Simulation summary

Compound, Space group, Functional, Remark, "Smallest vertical gap relative to the band gap Eg, both from DD-r2SCANH [eV]"
scheelite-type CaZnF4, -, DD-r2SCANH with spin-orbit coupling, -, 0.00
ScSI, "Pmmn, #59", DD-r2SCANH with spin-orbit coupling, -, 0.14
Rb2Zn3S4, Ibam, DD-r2SCANH with spin-orbit coupling, -, 0.00
SrHfN2, "P4/nmm, #129", DD-r2SCANH with spin-orbit coupling, -, 0.00
Hg2CdZnS4, "I-42m, #121", DD-r2SCANH with spin-orbit coupling, -, 0.00
CsCu3S2, "P-3m1, #164", DD-r2SCANH with spin-orbit coupling, -, 0.24
TmCuS2, "Pnma, #62", DD-r2SCANH, 4f levels left out, 0.08
Ba2LuSbO6, Fm-3m, DD-r2SCANH with spin-orbit coupling, -, 0.00
LiPbI3 (lithium lead iodide), "P21/m, #11", DD-r2SCANH with spin-orbit coupling, -, 0.03
Sr3Ga2O6, "P21, #4", DD-r2SCANH with spin-orbit coupling, -, 0.03
Ga2Si3O9, "P63/mcm, #193", DD-r2SCANH with spin-orbit coupling, -, 0.00
LaGaSe2, Pm, DD-r2SCANH with spin-orbit coupling, -, 0.71
RbCdGeAs2, "P-1, #2", DD-r2SCANH with spin-orbit coupling, -, 0.10
LiAgTiF6, "P321, #150", DD-r2SCANH with spin-orbit coupling, -, 0.00
aragonite calcium carbonate, "Pnma, #62", DD-r2SCANH, -, 0.01
CuGaTeS, "Cc, #9", DD-r2SCANH with spin-orbit coupling, -, 0.00
Ba2GeO4, Pna21, DD-r2SCANH with spin-orbit coupling, -, 0.00
LiGa3As2Te2, "P-4m2, #115", DD-r2SCANH with spin-orbit coupling, -, 0.01
RbCuPdS5, "P21/m, #11", DD-r2SCANH with spin-orbit coupling, -, 0.05
KLiSe, "P4/nmm, #129", DD-r2SCANH with spin-orbit coupling, -, 0.02
Cu2MgSnTe4, I-42m, DD-r2SCANH with spin-orbit coupling, -, 0.00
RbLi2PS4, "I-42m, #121", DD-r2SCANH with spin-orbit coupling, -, 0.00
Cu2CdSiSe2S2, "C2, #5", DD-r2SCANH with spin-orbit coupling, -, 0.00
CaAu2O4, "I41/a, #88", DD-r2SCANH with spin-orbit coupling, -, 0.00